Computed values

Calculations on aluminum diboride (space group P6/mmm) (ε_[11$\bar{2}$0] = +2%, uniaxial) with PBEsol yield a volume of 8.6 Å³/atom.